DFT results

## InAl3As4 (P-43m), Pt_Al, alloy with an ordered atomic arrangement
DD-RSH-CAM results
spectral width of the emission at T = 300 K (e⁻ capture, initial q = 0): 0.23 eV